Formula & Space group & Case & Method & Remark & Result \\
\hline
Hf$_{3}$Fe$_{2}$Ni & P4/mmm, #123 & ε_[100] = +3%, uniaxial & GGA-PBEsol & - & lowest optical phonon at the zone centre (negative if imaginary) 60.12 cm⁻¹ \\
AgAu$_{2}$Cu$_{2}$ & C2/m, #12 & - & rev-vdW-DF2 & doubtful: it includes the strain energy of another functional's geometry & formation energy -0.01 eV/atom \\
EuNi$_{3}$ & R-3m, #166 & - & HSE & - & magnetic moment 2.08 μB/atom \\
TiPtSi & F-43m, #216 & - & r²SCAN & - & volume 16.8 Å³/atom \\